Calculated properties

## gaseous CaO, name: calcium monoxide
ωB97M-V without VV10//ωB97X-D3(BJ) results
remark: not checked against measurements
α_iso (static, electronic): 6.42 Å³

## gas-phase protolysis Ru(CH3)Cp(CO)2 + HI → RuCpI(CO)2 + CH4
ωB97X-D3(BJ) results
Ru-I bond length in the first product (bond formed by the reaction): 2.65 Å
Mayer bond order between the newly bonded Ru and I atoms in the first product: 0.92
Hirshfeld stockholder charge on the first product's ruthenium atom: 0.29 e
H-C distance (new bond, second product): 1.10 Å
Mayer bond order between the newly bonded H and C atoms in the second product: 1.00

## Si(110) with all other surface sites terminated by H, reaction AsH2* + H* → AsH* + H2(g) (elimination from an adsorbed fragment; the group's H leaves with the other site's H) at two bonded surface atoms (Si-AsH2 and Si-H), 1.25 nm² cell
r2SCAN+rVV10 results
remark: not checked against measurements; the path's product lies well above the lowest
E(separated products) − E(initial state): 2.01 eV
reaction energy (to the adsorbed products, before desorption): 2.00 eV
desorption energy E_des of the gaseous product: 0.02 eV

## gaseous TiI2⁻, quartet, anion of: titanium diiodide
B2GP-PLYP-D3(BJ)//ωB97X-D3(BJ) results
remark: a ground state's spin is unsure
Eel(doublet) − Eel(quartet): 0.29 eV

## WSi2 (space group I4/mmm), free-standing 0.78 nm thick (001) film, 6 atomic layers, both faces Si-terminated and cut 1.29 Å above the next W layer, 300 K, current along [110]
DFT (r2SCAN) results
remark: not checked against measurements
width-normalized ballistic conductance: 4.23 G₀/nm
ballistic conductance per unit area: 0.420 ×10¹⁵ S/m²
(G_bal/A)/(G_bal/A)_bulk: 3.20
σ/σ_bulk (same constant τ): 2.03

## 4H-silicon carbide, As incorporated on the Si sublattice next to an interstitial O atom, 4H polytype, charge +1, on the Si site with 4 C at 1.88 to 1.89 Å and the C site with 4 Si at 1.88 to 1.90 Å
DFT (r2SCAN) results
remark: such values missed their lab check
initial-state Si 2p core-level binding-energy shift relative to the perfect crystal (single atom 3.5 Å from the defect center, lower value of the 2 inequivalent sites at that distance): 0.36 eV
initial-state Si 2p core-level shift (CLS, binding-energy scale) from pristine bulk for one atom in the shell 3.5 Å from the defect center, higher in value of the shell's 2 site classes: 0.48 eV
initial-state chemical shift of the carbon 1s binding energy for one atom 3.6 Å from the centre of the defect, referenced to the perfect lattice: 0.33 eV
initial-state chemical shift of the carbon 1s binding energy for one atom 3.7 Å from the centre of the defect, referenced to the perfect lattice: 0.39 eV
initial-state chemical shift of the silicon 2p binding energy for one atom 4.1 Å from the centre of the defect, referenced to the perfect lattice: 0.33 eV

## gas-phase reaction GeH2(SMe2) → GeH2 + Me2S
ωB97M-V//PBE0-D3(BJ) results
remark: not checked against measurements
BDE_298: 92.8 kJ mol⁻¹
reaction free energy at 298 K and 1 bar: 51 kJ mol⁻¹
reaction free energy at 500 K and 1 bar: 23 kJ mol⁻¹
reaction free energy at 700 K and 1 bar: -4 kJ mol⁻¹

## C (space group Fd-3m), interstitial Mn
hybrid DFT (HSE06) results
remark: a lower state may be missing; a charge may not be stable; this method missed its lab check
lowest thermodynamically stable charge state: -2 e